Calculated properties

gallium aluminum phosphide Ga4AlP5 (I-4m2), at 4.5 GPa by DFT (r2SCAN) (remark: doubtful) -> n at 193 nm 1.764
lanthanum bismuth sulfide LaBiS (P4/nmm) by mBEEF -> n at 193 nm 1.627, extinction coefficient at 193 nm 2.122